Computed values

According to HSE06 on r2SCAN geometries, an In atom (bonded to 5 O; 3.77 Å from the defect) at an O vacancy (charge 0; the missing O was bonded to 3 In; nearest metals In at 1.7 Å, In at 2.1 Å, In at 3.4 Å, In at 3.6 Å and In at 3.8 Å) in In-Zn-O in the amorphous phase (In:Zn at. ratio 2:1) (remark: such values missed their lab check, which had only other elements; a learned potential made the glass; it may ionize in a larger cell) has a quadrupole coupling C_Q of ¹¹⁵In of -212 MHz.
According to r2SCAN meta-GGA, an In atom (bonded to 7 O; to 6 O without the defect; 2.65 Å from the defect) at interstitial H (charge +1; as a hydroxyl; nearest metals In at 2.6 Å, In at 2.7 Å, In at 2.7 Å, Ga at 2.8 Å and In at 3.0 Å) in amorphous InGaZnO_x (In/Ga/Zn molar ratio 3/2/1) (remark: such values missed their lab check, which had only other elements; a learned potential made the glass; the sign means little, as η is near 1) has a quadrupole coupling C_Q of ¹¹⁵In of 279 MHz and a field-gradient asymmetry η of 0.93.
At the r2SCAN meta-GGA level, an In atom (bonded to 5 O and 1 H; to 5 O without the defect; 2.09 Å from the defect) at interstitial H (charge -1; as H on metal; nearest metals Ga at 1.6 Å, In at 2.1 Å, Ga at 3.0 Å, Ga at 3.1 Å and Ga at 3.4 Å) in In-Ga-O in the amorphous phase (In:Ga at. ratio 2:1) (remark: such values missed their lab check, which had only other elements; a learned potential made the glass; usually not the lowest form at this charge) shows a quadrupole coupling C_Q of ¹¹⁵In of -224 MHz and a field-gradient asymmetry η of 0.86.
According to LAK on r2SCAN geometries, an In atom (bonded to 5 O at 2.09 to 2.22 Å) (the lower in coupling of 2 such) in In-Zn-O in the amorphous phase (In:Zn at. ratio 5:1) (non-defective cell, melt-quench realization 6) (remark: such values missed their lab check, which had only other elements; a learned potential made the glass) has a quadrupole coupling C_Q of ¹¹⁵In of 129 MHz.
At the r2SCAN with semicore states level, an In atom (bonded to 6 O at 2.10 to 2.24 Å) in amorphous In2O3 (defect-free, quenched sample 7) (remark: such values missed their lab check, which had only other elements; a learned potential made the glass) shows a quadrupole coupling C_Q of ¹¹⁵In of -143 MHz.
At the r2SCAN meta-GGA level, an In atom (with a share of the trapped electrons; neighbours O at 2.15, 2.23 and 2.44 Å; H at 1.99 Å; nearest metal In at 2.95 Å; 1.55 Å from the defect) at an O vacancy with one H 2.6 Å away (charge -1; as H on metal; the missing O was bonded to 3 In; the metals nearest to the vacant site are In at 1.6 Å, In at 2.2 Å, In at 2.5 Å, In at 2.8 Å and Ga at 3.0 Å) in In-Ga-O in the amorphous phase (In:Ga at. ratio 3:1) (remark: such values missed their lab check, which had only other elements; a learned potential made the glass; it may ionize in a larger cell; metals trap two of the electrons, and in HSE06 such forms are almost never as stable as charge +1) shows a quadrupole coupling C_Q of ¹¹⁵In of -318 MHz and a field-gradient asymmetry η of 0.54.
At the r2SCAN with semicore states level, an In atom (bonded to 6 O at 2.12 to 2.38 Å) in amorphous In-Ga-Zn oxide (In:Ga:Zn = 2:1:3) (defect-free, quenched sample 6) (remark: such values missed their lab check, which had only other elements; a learned potential made the glass) shows a quadrupole coupling C_Q of ¹¹⁵In of 197 MHz.
According to LAK on r2SCAN geometries, an In atom (bonded to 5 O at 2.12 to 2.22 Å) in amorphous InGaZnO_x (In/Ga/Zn molar ratio 3/1/1) (non-defective cell, melt-quench realization 5) (remark: such values missed their lab check, which had only other elements; a learned potential made the glass) has a quadrupole coupling C_Q of ¹¹⁵In of -194 MHz.
According to LAK on r2SCAN geometries, an In atom (bonded to 5 O at 2.08 to 2.21 Å) in amorphous In-Ga-Zn oxide (In:Ga:Zn = 10:1:1) (defect-free, quenched sample 7) (remark: such values missed their lab check, which had only other elements; a learned potential made the glass) has a quadrupole coupling C_Q of ¹¹⁵In of -182 MHz.
At the LAK on r2SCAN geometries level, an In atom (neighbours O at 2.05, 2.08, 2.12, 2.18 and 2.21 Å; nearest metal In at 3.03 Å; 2.67 Å from the defect) at interstitial H (charge +1; as a hydroxyl; nearest metals In at 2.6 Å, In at 2.7 Å, In at 2.7 Å, Zn at 2.9 Å and Ga at 2.9 Å) in amorphous In-Ga-Zn oxide (In:Ga:Zn = 5:1:6) (remark: such values missed their lab check, which had only other elements; a learned potential made the glass; includes a lasting rearrangement of the glass) shows a quadrupole coupling C_Q of ¹¹⁵In of -249 MHz and a field-gradient asymmetry η of 0.36.
At the HSE06 on r2SCAN geometries level, an In atom (bonded to 4 O; 3.34 Å from the defect) at an O vacancy (charge +2; the missing O was bonded to 3 Ga; nearest metals Ga at 2.3 Å, Ga at 2.3 Å, Ga at 2.9 Å, Zn at 3.0 Å and Ga at 3.0 Å) in amorphous In-Ga-Zn oxide (In:Ga:Zn = 1:4:1) (remark: such values missed their lab check, which had only other elements; a learned potential made the glass; includes a lasting rearrangement of the glass) shows a quadrupole coupling C_Q of ¹¹⁵In of -190 MHz.
According to r2SCAN meta-GGA, an In atom (bonded to 6 O; to 5 O without the defect; 2.66 Å from the defect) at interstitial H (charge +1; as a hydroxyl; nearest metals Ga at 2.6 Å, In at 2.7 Å, In at 2.7 Å, Zn at 3.2 Å and Ga at 3.2 Å) in amorphous In-Ga-Zn oxide (In:Ga:Zn = 2:3:1) (remark: such values missed their lab check, which had only other elements; a learned potential made the glass; includes a lasting rearrangement of the glass) has a quadrupole coupling C_Q of ¹¹⁵In of -278 MHz and a field-gradient asymmetry η of 0.81.
According to r2SCAN with semicore states, an In atom (bonded to 6 O at 2.09 to 2.62 Å) in amorphous In-Ga oxide (In:Ga = 1:2) (defect-free, quenched sample 3) (remark: such values missed their lab check, which had only other elements; a learned potential made the glass) has a quadrupole coupling C_Q of ¹¹⁵In of 300 MHz.
At the r2SCAN meta-GGA level, an In atom (bonded to 5 O; 3.62 Å from the defect) at an O vacancy holding one H (charge +1; as H on metal; the missing O was bonded to 2 In and 2 Zn; nearest metals Zn at 1.9 Å, Zn at 2.0 Å, In at 2.2 Å, In at 2.4 Å and Ga at 3.3 Å) in amorphous InGaZnO_x (In/Ga/Zn molar ratio 5/1/3) (remark: such values missed their lab check, which had only other elements; a learned potential made the glass) shows a quadrupole coupling C_Q of ¹¹⁵In of 244 MHz and a field-gradient asymmetry η of 0.58.
According to LAK on r2SCAN geometries, an In atom (bonded to 5 O; 3.98 Å from the defect) at an O vacancy with one H 3.7 Å away (charge -1; as H on metal; the missing O was bonded to 1 In and 2 Ga; the metals nearest to the vacant site are In at 1.5 Å, In at 2.0 Å, In at 2.4 Å, In at 3.3 Å and Ga at 3.3 Å) in In-Ga-O in the amorphous phase (In:Ga at. ratio 1:1) (remark: such values missed their lab check, which had only other elements; a learned potential made the glass; it may ionize in a larger cell; metals trap two of the electrons, and in HSE06 such forms are almost never as stable as charge +1) has a quadrupole coupling C_Q of ¹¹⁵In of -202 MHz.